DFT results

ωB97X-D3(BJ) run on gaseous Y(OEt)3⁻, doublet, anion of: triethoxoyttrium finished: Y–O distance (center to ligand) = 2.071 Å, smallest O–Y–O valence angle = 109 degrees, max. bond angle O-Y-O = 111 degrees
B3LYP-D4/C-PCM run on the first transition state in the aqueous cleavage of the Y-O bond of Y(OH)2(H2O)-OSi(OH)3 (a cluster model of a silicate of Y) by H2O2 (keeping its O-O bond), 3 further explicit waters, etchant at 1 mol/L, a path on which the metal first binds the new group; at this point: Y-O forms and H transfer finished: yttrium–oxygen separation along the bond to the leaving group = 2.264 Å, imag. freq. (abs. value) = 860 cm-1, bond-forming Y–O distance = 2.614 Å, attack angle relative to the bond to the leaving group = 74 degrees